Calculated properties

At the r²SCAN+rVV10 level, H_i[0] in orthorhombic ordered W0.25Mo0.75Se0.5Te1.5 (Pmm2) (calculated in a cell of 24 atoms) shows a calculated largest energy gap near the Fermi level of 0.658 eV and a calculated electronic gap between occupied and empty levels of 0.000 eV.